Al3Pt2 (space group P-3m1, trigonal), neutral antisite Pt on the Al sublattice (Pt_Al) (11-fold site), 45-atom cell by r2SCAN meta-GGA -> density of states within about 0.4 eV of the Fermi energy 0.230 states/eV per atom
F8MgSrZn2 (space group Cmmm, orthorhombic), (100)-oriented surface, 10.1 Å film by r2SCAN+D3(BJ) -> ionisation energy 8.7 eV